DFT results

a-SiO2 (4.1 OH/nm²), band of the Si-O stretch of O bonded to Hf and Si (mixed with the bend of OH bonded to Si; motion of the slab's own bonds; the lower in wavenumber of 2 such; 2 modes per cell) at the reacting site after the step O-H* + O-Hf(NEtMe)3* → (O)2Hf(NEtMe)2* + HNEtMe (earlier: Hf(NEtMe)4 binds at O-H and loses NEtMe as HNEtMe), 1.5 nm² cell
functional: r²SCAN+rVV10
remark: such values missed their lab check in r2SCAN+rVV10; one small patch, and a learned potential made the glass; the product may have lower forms
intensity-weighted mean harmonic frequency: 964 cm^-1
harmonic frequency with H replaced by D: 895 cm^-1

hydroxylated monoclinic HfO2(001) (bridging OH density 7.6 nm⁻²), band of the O-H stretch of OH bonded to two Hf (the lower in wavenumber of 2 such; one mode per cell) at the reacting site after the step O-H* + O-MoO2Cl* → (O)2MoO2* + HCl (earlier: MoO2Cl2 binds at O-H and loses Cl as HCl), 1.1 nm² cell
functional: r²SCAN+rVV10
remark: such values missed their lab check in r2SCAN+rVV10; the product may have lower forms
harmonic frequency ω: 3808 cm^-1
anharmonic frequency (Morse estimate): 3621 cm^-1
harmonic frequency with H replaced by D: 2771 cm^-1

bare β-Si3N4(0001), band of the N-C stretch of CH3 bonded to N (mixed with the N-C stretch of CH2 bonded to C and N; the higher in wavenumber of 2 such; one mode per cell) at the reacting site after the step Hf(NEtMe)4 → Hf(NEtMe)3* + NEtMe*, 1.5 nm² cell
functional: rev-vdW-DF2
remark: such values missed their lab check in r2SCAN+rVV10; the product may have lower forms
harmonic frequency ω: 1006 cm^-1

bare Ru(0001), loss peak (mostly the antisymmetric C-H stretch of CH3 bonded to C) in the infrared difference spectrum (after less before, reacting groups only, field normal to the surface, 20 cm-1 line width) of the step Et* → CH2=CH2* + H* (earlier: Et is adsorbed alone), 1.0 nm² cell
functional: r²SCAN+rVV10
remark: such values missed their lab check in r2SCAN+rVV10; the product may have lower forms
harmonic frequency ω: 3072 cm^-1

otherwise hydrogen-covered silicon (110) face, band of the bend of GeH bonded to Ge and two Si (2 modes per cell) at the reacting site after the step PH3(g) → PH2* + H* (at two bonded surface atoms (bare Ge and bare Ge)), 1.3 nm² cell
functional: rev-vdW-DF2
remark: the product may have lower forms
intensity-weighted mean harmonic frequency: 555 cm^-1

InP, P_In-O_P complex, charge +1, C3v symmetry, local vibrational mode: the highest of 7 found about its light atoms, 2-fold degenerate
functional: PBEsol at r²SCAN's lattice
remark: further local modes may be missing
harmonic frequency calculated in the 64-atom host supercell with one k-point: 421 cm^-1